Formula  Symmetry  Case  Functional  Remark  ΔE$_{sub}$ [eV]
WMoAl10  P312  Zn substituting for Al (site 3 of 5), 1 in 30  PET-OMat-S (machine-learned potential)  -  0.4
In$_4$GaAs$_2$Sb$_3$  Cm, #8  Al incorporated on the In sublattice (site 3 of 4), 1 in 12  r2SCAN+rVV10+SOC  doubtful: it includes the strain energy of another functional's geometry  -0.2